When SrHfTaVCo2RuSb4 [R3m] is calculated with GGA-PBEsol, the V/N is 20.4 Å³/atom.
When Ca3Si8P14 [P21/c] is calculated with HSE06 hybrid DFT, the V/N is 20.5 Å³/atom.